{"formula": "ZnSiCS", "sg": "R3m", "case": "(11-20) surface, 6.6 Å film", "xc": "GGA-PBEsol", "mean distance to the nearest neighbour [Å]": 1.951, "distance between the film's outermost nuclei [Å]": 6.008, "shortest distance between two atoms [Å]": 1.766}
{"formula": "rock-salt AgCl", "sg": "Fm-3m", "case": "neutral missing Cl atom (v_Cl), 32-atom cell, Ag-rich", "xc": "MACE-MPA-0+D3(BJ) (machine-learned potential)", "formation energy [eV]": 0.9}